When CH2CFCF2⁻ formation from gas-phase CF3CF=CH2 by electron attachment with loss of a neutral fluorine atom (parent molecule: 2,3,3,3-tetrafluoropropene) is calculated with r²SCAN-D4//ωB97X-D3(BJ) (remark: not checked against measurements), the thermodynamic threshold energy at 0 K is 3.81 eV.
When the gas-phase dissociative ionization e⁻ + Al(vinyl)Cl2 → Al(vinyl)Cl + Cl⁺ + 2 e⁻ is calculated with CCSD(T)//ωB97X-D3(BJ) (remark: not checked against measurements), the thermodynamic threshold energy at 0 K is 18.04 eV.
When SnBr(g) + e⁻ → Sn(g) + Br⁻(g) is calculated with B2GP-PLYP-D3(BJ)//ωB97X-D3(BJ) (remark: not checked against measurements; an atom's spin-orbit lowering may be too small), the thermodynamic threshold energy at 0 K is 0.15 eV.
When the dipolar dissociation (DD) channel e⁻ + CHFBr → H⁻ + [CFBr]⁺ + e⁻ (gas phase) is calculated with PBE0-D3(BJ)//ωB97X-D3(BJ) (remark: not checked against measurements), the thermodynamic threshold energy at 0 K is 12.45 eV.
We ran PBE0-D3(BJ)//ωB97X-D3(BJ) on ion-pair production in the gas phase (e + OAc → CH3⁺ + CO2⁻ + e) (parent molecule: the neutral radical of the acetato ligand) (remark: not checked against measurements) and found that its thermodynamic threshold energy at 0 K is 10.01 eV.
We ran ωB97M-V//ωB97X-D3(BJ) on the gas-phase reaction e + RuOF2 → RuOF + F⁺ + 2e (remark: not checked against measurements; a ground state's spin is unsure) and found that its thermodynamic threshold energy at 0 K is 21.56 eV.
We ran PBE0-D3(BJ)//ωB97X-D3(BJ) on gas-phase dissociative ionisation to a cation made up of loosely bound fragments (InH3(NH3) + e⁻ → InH3⁺ + NH3 + 2e⁻) (remark: not checked against measurements) and found that its thermodynamic threshold energy at 0 K is 10.18 eV.
We ran B2GP-PLYP-D3(BJ)//ωB97X-D3(BJ) on the gas-phase dissociative ionization e⁻ + MnCl(CO)3 → Mn(CO)3⁺ + Cl + 2 e⁻ (remark: not checked against measurements) and found that its thermodynamic threshold energy at 0 K is 11.41 eV.
When the gas-phase DEA reaction HfH2F2 + e⁻ → HfHF2⁻ + H is calculated with r²SCAN-D4//ωB97X-D3(BJ) (remark: not checked against measurements), the thermodynamic threshold energy at 0 K is 2.59 eV.
When the ionizing electron–Rh(CO)3(NO) collision producing Rh(CO)2(NO) + CO⁺ + 2e in the gas phase is calculated with ωB97M-V//ωB97X-D3(BJ) (remark: not checked against measurements), the thermodynamic threshold energy at 0 K is 15.02 eV.
When the gas-phase dissociative electron attachment e⁻ + GeMe3(vinyl) → GeMe3⁻ + C2H3 is calculated with ωB97M-V//ωB97X-D3(BJ) (remark: not checked against measurements), the thermodynamic threshold energy at 0 K is 2.56 eV.
When the gas-phase ion-pair formation e⁻ + HfCl(NMe2)2 → HfCl(NMe2)⁺ + NMe2⁻ + e⁻ is calculated with r²SCAN-D4//ωB97X-D3(BJ) (remark: not checked against measurements), the thermodynamic threshold energy at 0 K is 9.89 eV.
We ran ωB97M-V//ωB97X-D3(BJ) on the gas-phase dissociative electron attachment e⁻ + GeCl3(OMe) → GeCl3 + OCH3⁻ (remark: not checked against measurements) and found that its thermodynamic threshold energy at 0 K is 2.11 eV.
We ran CCSD(T)//ωB97X-D3(BJ) on the gas-phase dissociative ionization e⁻ + BMe2(OMe) → BMe2⁺ + OCH3 + 2 e⁻ (remark: not checked against measurements) and found that its thermodynamic threshold energy at 0 K is 11.97 eV.
We ran ωB97M-V//ωB97X-D3(BJ) on the gas-phase dissociative electron attachment e⁻ + InH2(OSiMe3) → InH(OSiMe3) + H⁻ (remark: not checked against measurements) and found that its thermodynamic threshold energy at 0 K is 2.20 eV.
When the fragmentation of an isolated SnH2(AsH3) molecule into SnH2⁻ and AsH3 upon electron attachment is calculated with r²SCAN-D4//ωB97X-D3(BJ) (remark: not checked against measurements), the thermodynamic threshold energy at 0 K is -0.76 eV.
When the gas-phase dissociative ionization e⁻ + BMe2(OMe) → BMe2 + OCH3⁺ (rearranged) + 2 e⁻ is calculated with CCSD(T)//ωB97X-D3(BJ) (remark: not checked against measurements), the thermodynamic threshold energy at 0 K is 13.04 eV.
We ran B2GP-PLYP-D3(BJ)//ωB97X-D3(BJ) on the gas-phase dissociative ionization e⁻ + MoMeCl2 → MoCl2⁺ + CH3 + 2 e⁻ (remark: not checked against measurements) and found that its thermodynamic threshold energy at 0 K is 11.04 eV.
When the BCl2(OH2) + Cl⁻ channel of DEA to gaseous BCl3(OH2) is calculated with B2GP-PLYP-D3(BJ)//ωB97X-D3(BJ) (remark: not checked against measurements), the thermodynamic threshold energy at 0 K is 1.39 eV.
We ran PBE0-D3(BJ)//ωB97X-D3(BJ) on the PF3⁻ + Ag DEA channel of gaseous Ag(PF3) (remark: not checked against measurements) and found that its thermodynamic threshold energy at 0 K is 0.33 eV.
When the dipolar dissociation (DD) channel e⁻ + GaH2Br → Br⁻ + [GaH2]⁺ + e⁻ (gas phase) is calculated with CCSD(T)//ωB97X-D3(BJ) (remark: not checked against measurements), the thermodynamic threshold energy at 0 K is 7.70 eV.
We ran ωB97M-V//ωB97X-D3(BJ) on dissociative ionization of gas-phase RuCl(CO)3 by electron impact to give Ru(CO)3⁺ + Cl + 2e⁻ (remark: not checked against measurements) and found that its thermodynamic threshold energy at 0 K is 10.83 eV.
When the gas-phase dissociative electron attachment e⁻ + AlCl(NMe2)2 → Al(NMe2)2 + Cl⁻ is calculated with PBE0-D3(BJ)//ωB97X-D3(BJ) (remark: not checked against measurements), the thermodynamic threshold energy at 0 K is 1.60 eV.
We ran PBE0-D3(BJ)//ωB97X-D3(BJ) on the gas-phase dissociative ionization e⁻ + YCl2(OEt) → YCl2⁺ + OEt + 2 e⁻ (remark: not checked against measurements; a structure keeps a stray imaginary mode) and found that its thermodynamic threshold energy at 0 K is 11.40 eV.